Calculated properties

Calculations on potassium copper fluoride (K2CuF6) [I4/mmm, No. 139] with r²SCAN (remark: the magnetic order is undecided) yield a largest atomic moment of 0.53 μB, a magnetisation of 0.09 T and a lead of parallel spins over the best other order of 1 meV per magnetic atom.
With r²SCAN, we obtain for intermetallic MgHfSn [P6_3/mmc, No. 194] a largest atomic moment of 0.47 μB, a magnetisation of 0.16 T, a size of the spin polarisation at Fermi level of 39 % and a lead of parallel spins over the best other order of 32.5 meV per magnetic atom.